First-principles data

C20H20S2 in P-1, #2, under 2 GPa by rVV10 (remark: doubtful) -> mean electron mass 2.12 m_e
In1 Sb1 Se1 Te2 in R3m, #160 by r²SCAN+D3(BJ) (remark: doubtful) -> mean electron mass 0.22 m_e
Cd1 Ga1 Li1 Se4 Zn1 in I-4, #82 by GLLB-SC -> mean electron mass 0.17 m_e
Ca1 K2 Se4 Ti1 in P-1, #2, ordered P-1 structure by DFT-r2SCAN (remark: doubtful) -> mean electron mass 3.44 m_e
Cd5 Mg1 Te6 in C222, #21 by DFT (LDA) -> mean electron mass 0.07 m_e
Rb2 S4 Se1 Te1 in P1, #1, under uniaxial strain of +2.4% in the [001] direction, other dimensions fixed by DFT-PBEsol -> mean electron mass 0.81 m_e
Ca2ScSbO6 in P4/mmm by DFT-PBEsol -> mean electron mass 0.36 m_e
Sr5Bi2OTe in P4/mmm by DFT-r2SCAN -> mean electron mass 0.25 m_e
Br4 Cd1 Na2 in Cmmm, #65, [001] axis strained uniaxially by -1.5% by rSCAN -> mean electron mass 0.38 m_e
B2 Ga5 In1 N8 in R3m, #160 by DFT-PBEsol -> mean electron mass 0.26 m_e
C12H16CdN2S8 in C2/m, #12 by rVV10 -> mean electron mass 1.54 m_e
Br1 Cl2 Rb3 in P-3m1, #164, keeping the K3Cl2Br lattice by PBEsol+D3 -> mean electron mass 0.39 m_e
monoclinic disilver carbonate by LAK -> mean electron mass 0.66 m_e
chalcopyrite magnesium silicon diphosphide, [110] axis strained uniaxially by -4.5% by DFT-r2SCAN -> mean electron mass 0.34 m_e
As1 Mg1 Rb1 in P4/nmm, #129, keeping the RbMgSb lattice by rSCAN -> mean electron mass 0.14 m_e
Ba1 Pd1 S2 in Cmcm, #63 by DFT-HSE06 -> mean electron mass 0.50 m_e
Lu2 Se7 Si2 in C2/m, #12 by DFT-r2SCAN -> mean electron mass 0.31 m_e
tetragonal lead titanium oxide, sheared by +2.25% between the [110] and [001] axes by DFT-PBEsol (remark: doubtful: it relaxed to a cell whose proportions differ from the given one's by over 8%) -> mean electron mass 0.80 m_e
Mg2 O4 Pt1 in Cmmm, #65 by DFT-PBEsol (remark: doubtful) -> mean electron mass 0.91 m_e
N2 Rb1 V1 in Fd-3m, #227 by DFT-PBEsol -> mean electron mass 0.20 m_e
Hf1 K2 Li2 S4 in C2/m, #12, sheared by +1.12% between the [010] and [001] axes by DFT-PBEsol (remark: doubtful) -> mean electron mass 0.48 m_e
WS2 (tungsten(IV) sulfide) in P-6m2, #187, under 4.5 GPa by LDA+SOC -> mean electron mass 0.47 m_e
Al1 B2 O6 Y1 in R-3, #148 by PBEsol+SOC -> mean electron mass 1.40 m_e
Al1 B2 Ga2 N5 in Imm2, #44, sheared by +3.6% between the [010] and [001] axes by DFT-r2SCAN (remark: doubtful) -> mean electron mass 0.44 m_e
Li5 P1 Te1 in P4/mmm, #123 by HSE12 -> mean electron mass 0.39 m_e
Al1 Cu2 Ga1 O4 in P-3m1, #164 by DFT-PBEsol -> mean electron mass 0.54 m_e
Ca1 Cd1 H1 P1 in P6_3mc, #186, (0001)-plane biaxial strain: -1% by DFT-HSE06 -> mean electron mass 0.44 m_e
Au1 K1 Se1 in Cmcm, #63 by BEEF-vdW -> mean electron mass 0.67 m_e
Hf2 N2 Se1 in P6_3/mmc, #194, (0001)-plane biaxial strain: +0.8% by DFT-PBEsol -> mean electron mass 0.43 m_e
C18H10Cl2O2S2 in P-1, #2 by rVV10 (remark: doubtful) -> mean electron mass 5.06 m_e
tetragonal beta-bismuth trioxide, (001)-plane biaxial strain: +0.5% by DFT-PBEsol -> mean electron mass 0.30 m_e
SnS2 (stannic sulfide) in Fd-3m, #227, sheared by +3.6% between the [001] and [110] axes by DFT-HSE06 -> mean electron mass 0.39 m_e